Computed values

Formula & Symmetry & System & Functional & Remark & Atomic volume [Å³/atom] \\
\hline
Y$_3$ZrRh$_4$ & P4/mmm & - & PET-OMAD-S (machine-learned potential) & - & 19 \\
V2Pd & P4/nmm & - & revTPSS & - & 14 \\
ε1-Cu$_3$Ge & Pmmn & - & PBEsol & - & 12 \\
CrCu$_2$In & Fm-3m & - & WC & - & 14 \\
Rb6TeSe5 & P31m & - & LDA & - & 36 \\
K2FeRuO6 & Fm-3m & 1 + 1 superlattice & PBEsol & doubtful & 11 \\
MnWP$_2$ & P6$_3$/mmc & - & PBEsol & - & 13 \\
CrCoAl & I4mm & - & PBEsol & - & 11 \\